Relaxed structures from a DFT study of an N dangling bond (backed by two Ga and one Al) near the interface of Si3N4 on the polar faces of Al0.25Ga0.75N

They can include metastable forms and reference structures, such as a clean host or a free molecule. Learned potentials proposed many of the starting structures, and made any amorphous part.

A reaction's end (Al20Ga55H23N146Si50), relaxed in HSE06:
294
Lattice="11.4786 0 0 -0.4415 11.4701 0 -0.3003 -0.2072 23.7841" pbc="T T T"
H 7.308 10.306 0.022
N 10.201 1.203 0.473
N 0.043 6.634 0.531
N 9.177 4.41 0.677
N 6.994 1.98 0.802
N 3.834 2.715 0.831
N 0.755 3.525 0.834
N 6.095 5.025 0.769
N 10.567 9.684 0.831
N 4.307 11.075 0.768
N 8.311 7.374 0.923
N 5.257 8.041 0.938
N 2.124 8.903 0.858
N 1.639 0.418 0.959
N 3.104 5.806 0.978
N 7.476 10.42 1.009
Ga 8.746 2.499 1.243
Ga 10.146 7.859 1.335
Al 9.255 10.972 1.321
Ga 6.542 0.272 1.421
Ga 3.366 0.893 1.435
Al 0.408 1.681 1.355
Ga 5.69 3.19 1.399
Ga 10.955 4.874 1.393
Ga 7.839 5.574 1.444
Ga 1.789 7.052 1.382
Al 0.841 10.193 1.43
Ga 2.582 4.092 1.462
Al 4.771 6.267 1.468
Ga 3.906 9.328 1.501
Ga 6.997 8.632 1.556
N 9.231 10.938 3.238
N 0.36 1.758 3.272
N 8.795 2.516 3.253
N 10.967 4.848 3.307
N 10.106 7.842 3.296
N 0.863 10.078 3.335
N 6.53 0.204 3.37
N 3.497 0.955 3.382
N 5.664 3.321 3.358
N 2.577 4.053 3.408
N 7.829 5.547 3.368
N 4.83 6.327 3.384
N 1.735 7.113 3.376
N 3.901 9.322 3.426
N 6.955 8.614 3.462
Ga 1.69 0.449 3.918
Ga 10.101 1.243 3.942
Ga 7.001 2.012 3.927
Al 3.044 5.828 3.922
Ga 10.549 9.648 3.934
Ga 3.906 2.754 3.991
Ga 0.805 3.521 3.966
Ga 9.206 4.287 3.951
Al 6.093 5.054 3.979
Ga -0.031 6.607 3.995
Ga 8.335 7.341 3.982
Al 5.22 8.079 4.019
Al 2.142 8.855 4.001
Ga 7.457 10.436 3.974
Ga 4.348 11.144 4.037
N 3.001 5.842 5.85
N 1.696 0.461 5.892
N 10.099 1.227 5.895
N 6.99 1.957 5.901
N 3.897 2.749 5.932
N 0.776 3.544 5.921
N 9.254 4.299 5.901
N 6.11 5.041 5.863
N -0.03 6.558 5.944
N 8.338 7.359 5.917
N 5.195 8.128 5.897
N 2.166 8.852 5.902
N 10.537 9.65 5.885
N 7.425 10.455 5.924
N 4.371 11.129 5.987
Al 6.55 0.213 6.533
Ga 8.764 2.497 6.513
Ga 5.671 3.257 6.534
Ga 2.571 4.051 6.522
Al 10.985 4.8 6.525
Ga 7.876 5.556 6.5
Ga 4.776 6.318 6.516
Al 1.724 7.093 6.492
Ga 10.115 7.873 6.536
Ga 6.978 8.643 6.506
Al 3.897 9.364 6.525
Ga 0.833 10.146 6.548
Ga 9.213 10.916 6.545
Ga 3.455 0.963 6.565
Ga 0.387 1.737 6.558
N 6.538 0.215 8.437
N 10.992 4.788 8.42
N 7.828 5.551 8.435
N 1.727 7.094 8.382
N 3.923 9.328 8.415
N 3.424 0.999 8.526
N 0.418 1.699 8.528
N 8.758 2.5 8.455
N 5.632 3.282 8.492
N 2.612 4.006 8.483
N 4.828 6.313 8.475
N 10.107 7.909 8.477
N 6.947 8.625 8.45
N 0.847 10.19 8.521
N 9.213 10.913 8.496
Ga 9.2 4.308 9.029
Ga -0.038 6.601 9.026
Ga 8.314 7.358 9.017
Al 5.223 8.088 9.029
Ga 10.089 1.234 9.109
Ga 6.982 1.997 9.092
Al 3.898 2.756 9.103
Ga 0.844 3.514 9.131
Al 6.107 5.031 9.051
Ga 3.022 5.813 9.09
Ga 2.155 8.856 9.109
Ga 7.428 10.407 9.086
Ga 4.312 11.132 9.065
Al 1.718 0.452 9.167
Ga 10.56 9.692 9.191
N 6.127 4.998 10.945
N -0.019 6.64 10.949
N 8.341 7.379 10.924
N 5.21 8.083 10.916
N 3.902 2.764 11.002
N 9.195 4.311 10.953
N 2.964 5.84 11.037
N 7.43 10.409 11.049
N 4.265 11.045 11.005
N 1.686 0.45 11.09
N 10.068 1.294 11.052
N 7.038 1.979 11.062
N 0.819 3.495 11.127
N 2.177 8.805 11.077
N 10.556 9.753 11.21
Ga 10.967 4.863 11.525
Ga 6.465 0.166 11.592
Al 0.353 1.707 11.646
Al 8.786 2.577 11.577
Ga 5.668 3.227 11.628
Ga 7.86 5.618 11.581
Ga 4.782 6.269 11.557
Ga 10.096 7.898 11.602
Ga 6.982 8.593 11.564
Al 3.925 9.262 11.6
Ga 3.475 0.965 11.704
Al 1.667 7.07 11.675
Ga 2.603 4.056 11.781
Ga 9.13 11.026 11.754
Ga 0.941 10.116 11.865
H 0.236 1.508 13.225
H 3.709 1.121 13.287
N 6.095 0.024 13.425
N 8.941 2.944 13.382
N 6.973 8.273 13.45
N 10.794 5.197 13.452
N 8.074 5.765 13.495
N 5.007 6.101 13.454
N 1.384 7.156 13.547
N 9.983 7.811 13.494
N 4.051 8.685 13.553
N 5.569 3.138 13.732
N 2.946 4.279 13.658
N 9.018 0.005 13.807
N 1.569 9.832 13.813
H 6.539 3.393 13.947
H -0.021 4.533 13.876
Si 9.15 4.564 13.928
H 4.258 9.618 13.943
Si 8.388 7.407 14.005
Si 5.482 7.611 14.04
Si -0.223 6.839 14.112
Si 4.546 4.651 14.215
H 0.449 2.65 14.304
Si 2.376 8.347 14.312
H 9.316 10.983 14.36
Si 5.608 1.354 14.454
Si 6.954 11.195 14.488
Si 8.84 1.726 14.566
N 0.552 3.39 15.007
Si 2.171 3.907 15.124
Si 0.896 10.607 15.108
N 7.261 1.391 15.15
N 1.527 0.807 15.38
N 10.672 10.656 15.528
N 9.201 4.316 15.594
N 3.366 2.747 15.706
N 8.456 7.855 15.711
N 4.659 0.478 15.769
N 10.099 1.84 15.765
N 5.682 7.657 15.751
N 6.583 10.182 15.786
N 4.694 4.839 15.946
N -0.396 6.789 15.863
Si 10.615 3.46 16.023
N 2.802 8.05 16.003
Si -0.097 0.812 16.134
Si 3.023 1.186 16.143
H 9.038 5.106 16.202
N 1.938 5.256 16.252
Si 7.028 8.592 16.287
Si 9.797 7.583 16.745
Si 4.366 7.935 16.743
N 1.278 10.024 16.746
Si 4.528 3.349 16.841
Si 5.265 10.871 16.774
H 6.409 2.062 16.922
Si 0.481 5.753 17.002
Si 3.431 5.399 17.054
Si -0.372 10.202 17.147
Si 2.504 9.165 17.441
N 4.236 9.582 17.373
N 11.061 4.217 17.465
N 5.685 2.366 17.577
H 6.801 6.056 17.696
N 2.59 1.363 17.788
N 10.29 8.919 17.783
N -0.148 0.317 17.858
N 9.392 6.434 17.94
N 4.046 6.708 17.947
N 6.84 0.127 18.029
N 7.076 8.774 18.002
N 3.491 4.011 18.059
H 2.031 0.627 18.191
N 0.589 6.753 18.431
H 8.742 2.145 18.521
Si 7.922 5.997 18.649
Si 7.363 10.367 18.726
Si 2.67 2.737 18.797
Si 10.056 3.896 18.902
Si 5.902 1.288 19.005
N 9.647 2.214 18.977
N 8.349 4.434 19.196
Si 10.559 6.519 19.225
N 2.103 8.848 19.178
Si 10.362 0.69 19.274
N 8.971 10.679 19.35
Si 10.1 9.303 19.482
Si 6.496 8.131 19.564
Si 4.266 6.285 19.664
N 4.977 -0.053 19.805
N 1.293 3.036 19.821
Si 1.591 7.268 19.774
N 10.925 4.984 19.929
N 3.804 2.305 19.988
N 5.417 4.913 20.027
N 2.549 5.861 20.104
N 7.489 6.865 20.099
N 4.888 7.936 20.109
N 6.39 2.491 20.221
N 9.883 7.782 20.164
N 6.636 9.76 20.166
Si 7.102 4.058 20.293
N 2.134 0.326 20.356
N -0.031 9.894 20.43
Si 1.713 10.069 20.415
Si 1.119 4.664 20.461
Si 4.889 3.376 20.613
Si 4.783 9.754 20.642
Si 3.768 0.738 20.654
Si 1.126 1.606 20.903
H -0.388 10.706 20.948
N 10.987 0.939 20.997
Si 8.683 7.378 21.317
H 0.133 8.222 21.331
N 0.678 7.363 21.381
N 3.139 9.903 21.506
Si 7.258 10.096 21.765
N 8.373 0.279 22.02
N 7.352 4.313 22.032
N 0.772 4.834 22.178
N 9.54 6.033 22.211
N 8.192 8.745 22.175
N 5.528 10.154 22.248
H 7.569 0.827 22.338
N 4.066 0.945 22.331
N 4.509 3.651 22.271
H 3.39 7.525 22.333
Si 9.812 1.256 22.376
N 1.668 2.302 22.392
N 10.112 3.036 22.383
H 5.506 6.137 22.395
Si -0.173 6.242 22.487
Si 8.96 4.405 22.687
H 3.249 6.886 22.69
Si 5.774 4.746 22.797
Si 4.051 10.832 22.802
Si 3.422 2.417 22.894
Si 0.37 3.354 22.894
H 1.893 8.682 23.623
H 10.223 9.461 23.593
H 7.954 7.331 23.698
H 4.98 7.876 23.704

A reaction's end (Al20Ga55H23N146Si50), relaxed in HSE06:
294
Lattice="11.4786 0 0 -0.4415 11.4701 0 -0.3003 -0.2072 23.7841" pbc="T T T"
H 7.324 10.307 0.022
N 10.217 1.205 0.474
N 0.059 6.636 0.531
N 9.193 4.412 0.677
N 7.01 1.982 0.801
N 3.85 2.717 0.831
N 0.771 3.527 0.835
N 6.11 5.027 0.769
N 10.582 9.686 0.831
N 4.323 11.076 0.768
N 8.327 7.376 0.923
N 5.272 8.043 0.938
N 2.14 8.904 0.858
N 1.655 0.42 0.959
N 3.12 5.807 0.979
N 7.492 10.422 1.009
Ga 8.762 2.501 1.243
Ga 10.161 7.861 1.335
Al 9.271 10.974 1.321
Ga 6.558 0.274 1.421
Ga 3.382 0.895 1.435
Al 0.424 1.683 1.355
Ga 5.706 3.192 1.399
Ga 10.971 4.876 1.393
Ga 7.854 5.576 1.444
Ga 1.805 7.054 1.382
Al 0.857 10.194 1.43
Ga 2.597 4.093 1.463
Al 4.787 6.269 1.468
Ga 3.922 9.33 1.5
Ga 7.013 8.634 1.556
N 9.246 10.94 3.238
N 0.376 1.76 3.272
N 8.81 2.518 3.253
N 10.982 4.849 3.307
N 10.122 7.844 3.296
N 0.879 10.08 3.335
N 6.546 0.206 3.37
N 3.513 0.957 3.382
N 5.68 3.323 3.358
N 2.593 4.054 3.408
N 7.845 5.549 3.368
N 4.846 6.329 3.384
N 1.75 7.115 3.376
N 3.916 9.323 3.425
N 6.97 8.616 3.461
Ga 1.705 0.451 3.918
Ga 10.117 1.245 3.942
Ga 7.017 2.014 3.927
Al 3.059 5.83 3.922
Ga 10.565 9.65 3.934
Ga 3.922 2.756 3.99
Ga 0.82 3.523 3.966
Ga 9.222 4.288 3.951
Al 6.109 5.056 3.979
Ga -0.016 6.609 3.995
Ga 8.351 7.343 3.982
Al 5.235 8.081 4.019
Al 2.157 8.857 4.001
Ga 7.473 10.438 3.973
Ga 4.364 11.145 4.036
N 3.016 5.844 5.85
N 1.712 0.463 5.892
N 10.115 1.229 5.895
N 7.006 1.959 5.9
N 3.913 2.751 5.932
N 0.792 3.545 5.921
N 9.27 4.301 5.901
N 6.126 5.043 5.863
N -0.014 6.559 5.944
N 8.354 7.361 5.917
N 5.21 8.13 5.897
N 2.182 8.853 5.901
N 10.553 9.652 5.885
N 7.441 10.457 5.924
N 4.386 11.131 5.987
Al 6.565 0.215 6.533
Ga 8.779 2.499 6.513
Ga 5.686 3.259 6.534
Ga 2.587 4.052 6.522
Al 11 4.802 6.525
Ga 7.892 5.558 6.5
Ga 4.791 6.32 6.516
Al 1.74 7.095 6.492
Ga 10.131 7.875 6.536
Ga 6.994 8.645 6.506
Al 3.912 9.366 6.525
Ga 0.849 10.148 6.548
Ga 9.229 10.918 6.545
Ga 3.47 0.965 6.564
Ga 0.403 1.739 6.557
N 6.554 0.217 8.437
N 11.008 4.79 8.42
N 7.844 5.553 8.435
N 1.743 7.096 8.382
N 3.939 9.33 8.414
N 3.44 1.001 8.526
N 0.434 1.701 8.528
N 8.774 2.502 8.454
N 5.648 3.284 8.491
N 2.628 4.008 8.483
N 4.843 6.315 8.475
N 10.123 7.911 8.476
N 6.963 8.627 8.45
N 0.863 10.192 8.521
N 9.228 10.915 8.496
Ga 9.216 4.31 9.029
Ga -0.022 6.603 9.026
Ga 8.33 7.36 9.017
Al 5.239 8.09 9.029
Ga 10.104 1.236 9.109
Ga 6.998 1.999 9.092
Al 3.914 2.759 9.103
Ga 0.86 3.516 9.131
Al 6.123 5.033 9.051
Ga 3.038 5.815 9.09
Ga 2.17 8.858 9.109
Ga 7.443 10.409 9.086
Ga 4.327 11.134 9.065
Al 1.734 0.454 9.167
Ga 10.576 9.694 9.191
N 6.143 5.001 10.945
N -0.003 6.642 10.949
N 8.357 7.381 10.924
N 5.226 8.085 10.916
N 3.918 2.766 11.002
N 9.211 4.313 10.952
N 2.979 5.842 11.037
N 7.446 10.411 11.049
N 4.281 11.047 11.005
N 1.702 0.452 11.09
N 10.083 1.296 11.052
N 7.053 1.981 11.062
N 0.835 3.497 11.127
N 2.192 8.807 11.076
N 10.572 9.755 11.21
Ga 10.983 4.865 11.526
Ga 6.48 0.168 11.592
Al 0.369 1.709 11.646
Al 8.802 2.579 11.577
Ga 5.684 3.229 11.628
Ga 7.876 5.62 11.581
Ga 4.797 6.271 11.557
Ga 10.112 7.9 11.602
Ga 6.997 8.595 11.564
Al 3.941 9.264 11.6
Ga 3.491 0.967 11.704
Al 1.683 7.072 11.675
Ga 2.619 4.059 11.781
Ga 9.146 11.028 11.754
Ga 0.957 10.118 11.865
H 0.252 1.509 13.224
H 3.725 1.123 13.287
N 6.11 0.026 13.425
N 8.957 2.947 13.382
N 6.988 8.276 13.45
N 10.809 5.2 13.452
N 8.09 5.768 13.495
N 5.022 6.103 13.454
N 1.4 7.158 13.547
N 9.999 7.813 13.494
N 4.067 8.688 13.553
N 5.585 3.14 13.732
N 2.962 4.281 13.658
N 9.034 0.007 13.807
N 1.585 9.835 13.813
H 6.554 3.395 13.946
H -0.005 4.536 13.876
Si 9.166 4.566 13.928
H 4.274 9.62 13.943
Si 8.404 7.41 14.005
Si 5.498 7.614 14.04
Si -0.207 6.841 14.112
Si 4.561 4.653 14.215
H 0.465 2.652 14.305
Si 2.392 8.349 14.312
H 9.331 10.986 14.36
Si 5.624 1.356 14.454
Si 6.969 11.198 14.488
Si 8.856 1.729 14.567
N 0.568 3.392 15.008
Si 2.187 3.909 15.124
Si 0.911 10.609 15.109
N 7.277 1.393 15.15
N 1.542 0.81 15.38
N 10.687 10.659 15.529
N 9.217 4.319 15.595
N 3.383 2.749 15.706
N 8.472 7.857 15.711
N 4.674 0.481 15.769
N 10.115 1.842 15.766
N 5.698 7.66 15.751
N 6.599 10.185 15.786
N 4.71 4.842 15.946
N -0.38 6.791 15.863
Si 10.63 3.463 16.023
N 2.817 8.052 16.003
Si -0.081 0.814 16.134
Si 3.039 1.188 16.143
H 9.054 5.109 16.202
N 1.954 5.258 16.253
Si 7.044 8.595 16.287
Si 9.813 7.586 16.745
Si 4.382 7.937 16.743
N 1.293 10.026 16.746
Si 4.544 3.352 16.841
Si 5.281 10.874 16.774
H 6.424 2.063 16.922
Si 0.497 5.755 17.002
Si 3.447 5.401 17.054
Si -0.356 10.205 17.147
Si 2.519 9.167 17.442
N 4.252 9.584 17.373
N 11.077 4.22 17.465
N 5.701 2.369 17.577
H 6.817 6.058 17.696
N 2.606 1.365 17.789
N 10.306 8.921 17.784
N -0.132 0.32 17.858
N 9.408 6.436 17.94
N 4.062 6.711 17.947
N 6.855 0.129 18.029
N 7.092 8.777 18.003
N 3.507 4.013 18.059
H 2.044 0.631 18.19
N 0.605 6.756 18.431
H 8.757 2.149 18.523
Si 7.938 6 18.649
Si 7.379 10.37 18.726
Si 2.685 2.74 18.797
Si 10.072 3.898 18.903
Si 5.918 1.29 19.005
N 9.663 2.216 18.977
N 8.366 4.437 19.197
Si 10.574 6.522 19.225
N 2.119 8.851 19.178
Si 10.377 0.692 19.274
N 8.987 10.682 19.35
Si 10.116 9.305 19.482
Si 6.512 8.133 19.564
Si 4.282 6.287 19.665
N 4.993 -0.05 19.806
N 1.309 3.038 19.822
Si 1.606 7.271 19.774
N 10.941 4.987 19.93
N 3.82 2.307 19.987
N 5.433 4.916 20.027
N 2.565 5.864 20.105
N 7.505 6.867 20.1
N 4.904 7.938 20.11
N 6.406 2.494 20.222
N 9.899 7.784 20.164
N 6.652 9.762 20.166
Si 7.118 4.06 20.294
N 2.15 0.328 20.356
N -0.015 9.897 20.43
Si 1.729 10.072 20.415
Si 1.135 4.667 20.461
Si 4.905 3.378 20.613
Si 4.799 9.756 20.643
Si 3.783 0.74 20.654
Si 1.141 1.609 20.903
H -0.373 10.708 20.948
N 11.003 0.941 20.997
Si 8.699 7.381 21.318
H 0.148 8.224 21.331
N 0.693 7.365 21.382
N 3.155 9.905 21.506
Si 7.274 10.098 21.766
N 8.389 0.281 22.021
N 7.368 4.316 22.033
N 0.788 4.836 22.178
N 9.555 6.035 22.212
N 8.208 8.747 22.176
N 5.544 10.156 22.248
H 7.585 0.829 22.342
N 4.082 0.947 22.331
N 4.525 3.653 22.271
H 3.403 7.528 22.335
Si 9.828 1.258 22.376
N 1.684 2.304 22.392
N 10.128 3.039 22.383
H 5.52 6.14 22.395
Si -0.157 6.244 22.487
Si 8.975 4.407 22.687
H 3.261 6.886 22.687
Si 5.789 4.749 22.797
Si 4.067 10.835 22.802
Si 3.438 2.419 22.894
Si 0.386 3.356 22.894
H 1.908 8.684 23.623
H 10.238 9.463 23.593
H 7.97 7.333 23.698
H 4.996 7.878 23.703
